DFT results

## monoclinic BaC2S2O6F6 (C2/c)
r²SCAN+rVV10 results
vibrational free energy (50 K): 94 meV/atom
vibrational free energy (100 K): 90 meV/atom
vibrational free energy (200 K): 78 meV/atom
vibrational free energy (298 K): 59 meV/atom
vibrational free energy (600 K): -30 meV/atom
vibrational free energy (1000 K): -198 meV/atom

## orthorhombic RuCuF5 (Imm2)
PBEsol+U results
largest longitudinal e: 0.00 C/m²
largest longitudinal d: 0.0 pC/N
largest shear d: 0.0 pC/N
size of hydrostatic d: 0.0 pC/N
largest longitudinal g: 0.0 mV m/N
largest thickness coupling k2: 0.0 %

## hexagonal Ca3Sr3As4P2 (P-62m), 300 K
r²SCAN+rVV10 results
frequency below which heat is carried (50%): 50 cm-1
frequency below which heat is carried (90%): 100 cm-1

## monoclinic GaLaSe2 (Cm)
r²SCAN and r²SCAN+rVV10 results
remark: signs depend on the cell's orientation
Pockels coefficient (r62): -0.43 pm/V
Pockels coefficient (r42): -0.40 pm/V
Pockels coefficient (r53): -0.21 pm/V
Pockels coefficient (r51): -0.08 pm/V

## rhombohedral Mg2Y3Sb3O14 (R-3m), electrons as charge carriers
HSE06+SOC results
Seebeck coefficient at 600 K (doping 1e+18 per cm³): -467 μV/K
Seebeck coefficient at 600 K (doping 1e+19 per cm³): -272 μV/K
Seebeck coefficient at 600 K (doping 1e+20 per cm³): -106 μV/K

## Cu2GaAlTe4 (I-4)
r²SCAN+rVV10 and r²SCAN results
largest longitudinal e: 0.07 C/m²
largest longitudinal d: 1.0 pC/N
largest shear d: 1.8 pC/N
size of hydrostatic d: 0.0 pC/N
largest longitudinal g: 9.3 mV m/N
largest thickness coupling k2: 0.0 %

## tetragonal V5CdRb4O15Cl (P4)
r²SCAN results
elastic constant (C16): 1.2 GPa

## monoclinic Gd2Si2O7 (P2_1/c), 300 K
r²SCAN results
cubic forces at classical thermal displacements percent of harmonic: 13
four phonon percent of heat carrying phonons scattering: 6
tunnelling percent of conductivity: 15

## wurtzite-stannite ZnCu2SiSe4
r²SCAN results
percent change of axes for 1 percent of volume (a): 0.36
percent change of axes for 1 percent of volume (b): 0.35
percent change of axes for 1 percent of volume (c): 0.29

## K2CN2 (C2/m)
r²SCAN results
highest phonon frequency: 2098 cm-1
highest longitudinal phonon frequency at gamma: 2098 cm-1
mean phonon frequency: 419 cm-1
Debye temperature of the mean phonon frequency: 804 K
widest phonon gap: 721 cm-1
zero point energy: 77.9 meV/atom

## Ca2CoSi2O7 (P-421m)
r²SCAN+U results
nearest neighbours (Si–O): 1.60 Å
nearest neighbours (Co–O): 1.95 Å
nearest neighbours (Ca–O): 2.39 Å

## β-Ga2Se3 (Cc), 600 K
r²SCAN results
median free path (heat carriers): 40 nm
median speed (heat carriers): 2.0 km/s
median lifetime (heat carriers): 18 ps

## monoclinic ScVP2O8 (C2/m)
r²SCAN+U results
isochoric specific heat at 298 K: 0.672 J/(g K)

## rock-salt GeSe, Ge 3d5/2 level
HSE06 results
remark: The crystal has few states at the Fermi level, so the lifted electron may raise that level in the supercell, and the energy with it. In r2SCAN such crystals' lines lay up to 0.8 eV above those with the electron taken out
binding energy from the Fermi level: 30.11 eV

## In3AlAs4 (P-43m)
r²SCAN results
band edge's slope at 300 K (valence edge at a fixed lattice): 0.15 meV/K
band edge's zero point shift (valence edge at a fixed lattice): 22 meV
band edge's shift at 300 K (valence edge at a fixed lattice): 56 meV

## orthorhombic Al2FeTeO8 (Cmmm), 600 K
r²SCAN+U results
frequency below which heat is carried (50%): 130 cm-1
frequency below which heat is carried (90%): 387 cm-1